DFT results

Within r²SCAN, BeHg4SSe4 in R3m is found to have an atomic volume of 26.2 Å³/atom.

InGaAsP in P-4m2 (ε_[001] = -1.5%, uniaxial) was studied in HISS, where its atomic volume equals 23.6 Å³/atom.

Within vdW-DF2, La2SeSF2 in Imm2 is found to have an atomic volume of 22.2 Å³/atom.

Within SOGGA, SrAgI6 in P-1 is found to have an atomic volume of 41.8 Å³/atom.